- ScNbO4 [C2/c]: DFT (r2SCAN) second-order elastic constant C<sub>11</sub> 294 GPa, second-order elastic constant C<sub>12</sub> 105 GPa, second-order elastic constant C<sub>13</sub> 211 GPa, second-order elastic constant C<sub>22</sub> 237 GPa, second-order elastic constant C<sub>23</sub> 64.6 GPa, second-order elastic constant C<sub>33</sub> 280 GPa
- CsTl(BH<sub>4</sub>)<sub>2</sub> [R-3m, No. 166]: DFT (r2SCAN) second-order elastic constant C<sub>11</sub> 24.8 GPa, second-order elastic constant C<sub>12</sub> 10.1 GPa, second-order elastic constant C<sub>13</sub> 11.5 GPa, second-order elastic constant C<sub>33</sub> 18.8 GPa, second-order elastic constant C<sub>44</sub> 10.4 GPa, second-order elastic constant C<sub>14</sub> 5.1 GPa
- VCoPd [C2/m, No. 12]: DFT (r2SCAN) second-order elastic constant C<sub>11</sub> 336 GPa, second-order elastic constant C<sub>12</sub> 153 GPa, second-order elastic constant C<sub>13</sub> 152 GPa, second-order elastic constant C<sub>22</sub> 245 GPa, second-order elastic constant C<sub>23</sub> 182 GPa, second-order elastic constant C<sub>33</sub> 295 GPa
- ErNiC<sub>2</sub> [Amm2, No. 38]: DFT (r2SCAN) second-order elastic constant C<sub>11</sub> 234 GPa, second-order elastic constant C<sub>12</sub> 68.2 GPa, second-order elastic constant C<sub>13</sub> 83.1 GPa, second-order elastic constant C<sub>22</sub> 423 GPa, second-order elastic constant C<sub>23</sub> 176 GPa, second-order elastic constant C<sub>33</sub> 359 GPa
- Er2SiO5 [P21/c]: DFT (r2SCAN) second-order elastic constant C<sub>11</sub> 245 GPa, second-order elastic constant C<sub>12</sub> 126 GPa, second-order elastic constant C<sub>13</sub> 63.4 GPa, second-order elastic constant C<sub>22</sub> 276 GPa, second-order elastic constant C<sub>23</sub> 122 GPa, second-order elastic constant C<sub>33</sub> 244 GPa
- MnTi<sub>2</sub>O<sub>5</sub> [C2/c, No. 15]: r2SCAN+U second-order elastic constant C<sub>11</sub> 274 GPa, second-order elastic constant C<sub>12</sub> 132 GPa, second-order elastic constant C<sub>13</sub> 131 GPa, second-order elastic constant C<sub>22</sub> 291 GPa, second-order elastic constant C<sub>23</sub> 91.1 GPa, second-order elastic constant C<sub>33</sub> 300 GPa
- Y<sub>3</sub>NiZn<sub>3</sub> [Imm2, No. 44]: DFT (r2SCAN) second-order elastic constant C<sub>11</sub> 79.8 GPa, second-order elastic constant C<sub>12</sub> 54.9 GPa, second-order elastic constant C<sub>13</sub> 53.7 GPa, second-order elastic constant C<sub>22</sub> 112 GPa, second-order elastic constant C<sub>23</sub> 59.2 GPa, second-order elastic constant C<sub>33</sub> 107 GPa
- Sc<sub>5</sub>Co<sub>4</sub>Ir [P4/mmm, No. 123]: DFT (r2SCAN) second-order elastic constant C<sub>11</sub> 220 GPa, second-order elastic constant C<sub>12</sub> 65.6 GPa, second-order elastic constant C<sub>13</sub> 57.7 GPa, second-order elastic constant C<sub>33</sub> 221 GPa, second-order elastic constant C<sub>44</sub> 60.8 GPa, second-order elastic constant C<sub>66</sub> 76.8 GPa
- FeNi5 [C2/m]: DFT (r2SCAN) second-order elastic constant C<sub>11</sub> 310 GPa, second-order elastic constant C<sub>12</sub> 173 GPa, second-order elastic constant C<sub>13</sub> 159 GPa, second-order elastic constant C<sub>22</sub> 366 GPa, second-order elastic constant C<sub>23</sub> 90.3 GPa, second-order elastic constant C<sub>33</sub> 388 GPa
- LaFeGe<sub>2</sub>O<sub>7</sub> [P2<sub>1</sub>/c, No. 14]: r2SCAN+U second-order elastic constant C<sub>11</sub> 174 GPa, second-order elastic constant C<sub>12</sub> 81.7 GPa, second-order elastic constant C<sub>13</sub> 101 GPa, second-order elastic constant C<sub>22</sub> 278 GPa, second-order elastic constant C<sub>23</sub> 102 GPa, second-order elastic constant C<sub>33</sub> 216 GPa
- Sc<sub>2</sub>CuSi<sub>3</sub> [Fmmm, No. 69]: DFT (r2SCAN) second-order elastic constant C<sub>11</sub> 145 GPa, second-order elastic constant C<sub>12</sub> 49.4 GPa, second-order elastic constant C<sub>13</sub> 50.4 GPa, second-order elastic constant C<sub>22</sub> 260 GPa, second-order elastic constant C<sub>23</sub> 99.5 GPa, second-order elastic constant C<sub>33</sub> 265 GPa
- Nb3Pt4Ga2 [C2/m]: DFT (r2SCAN) second-order elastic constant C<sub>11</sub> 326 GPa, second-order elastic constant C<sub>12</sub> 164 GPa, second-order elastic constant C<sub>13</sub> 190 GPa, second-order elastic constant C<sub>22</sub> 385 GPa, second-order elastic constant C<sub>23</sub> 151 GPa, second-order elastic constant C<sub>33</sub> 323 GPa